First-principles data

formula & system & functional & remark & distance from Ti to its nearest bonded O neighbour [Å] & largest bond length d(Ti–O) [Å] & distance from surface Ti to the bonded F atom of the adsorbate [Å] \\
\hline
TiO2(101) (anatase, clean surface) & surface Ti atom (bonded to 5 O, and to F of the adsorbate; 0.7 Å below the adsorbate-free surface's top heavy atom; one of 2 alike) beside intact adsorbed ClF3, adsorbate coverage of 0.86 per nm² & r²SCAN+rVV10 & at best metastable, as a reacted form is lower & 1.82 & 2.05 & 2.18 \\